DFT results

crystal & space group & system & theory & remark & energy to exchange two nearby atoms [eV] \\
\hline
Sr3Sc(BO3)3 & R-3 & Sc and Sr on each other's sites, charge: 0 & DFT-r2SCAN & - & 1.66 \\
Sc7BCl12 & R3 & B and Sc on each other's sites, charge: 0 & DFT-r2SCAN & ends as another defect, in which an exchanged atom lies far from the site that it was given & 8.53 \\
BiAlO3 & R3m & Al and Bi on each other's sites, charge: 0 & DFT-r2SCAN & ends as another defect, in which an exchanged atom lies far from the site that it was given; Another defect let the crystal relax to a form that is 3 meV per atom lower, so the crystal is unstable at 0 K, and these numbers are for the undistorted form & 3.67 \\
SrBiCuSe$_3$ & #11 & (Bi_Sr + Sr_Bi) defect complex, charge: 0 & r2SCAN+rVV10 & - & 0.56 \\
Sr$_4$IrO$_6$ & #167 & (Ir_Sr + Sr_Ir) defect complex, charge: 0 & DFT-r2SCAN & - & 2.81 \\
YOF & P21/c & F and O on each other's sites, charge: 0 & DFT-r2SCAN & - & 0.78 \\
CuP$_{10}$ & #2 & (Cu_P + P_Cu) defect complex, charge: 0 & r2SCAN+rVV10 & - & 2.55 \\
D019 Fe3Sn & P63/mmc & Fe and Sn on each other's sites, charge: 0 & DFT-r2SCAN & - & 2.05 \\
A15 V3Ir & Pm-3n & Ir and V on each other's sites, charge: 0 & DFT-r2SCAN & - & 1.54 \\
ScPdZn & #63 & (Pd_Zn + Zn_Pd) defect complex, charge: 0 & DFT-r2SCAN & - & 0.74 \\
RhAs$_2$ & #14 & (As_Rh + Rh_As) defect complex, charge: 0 & DFT-r2SCAN & - & 4.30 \\
Zr$_4$Zn$_2$N & #227 & (Zn_Zr + Zr_Zn) defect complex, charge: 0 & DFT-r2SCAN & - & 1.00 \\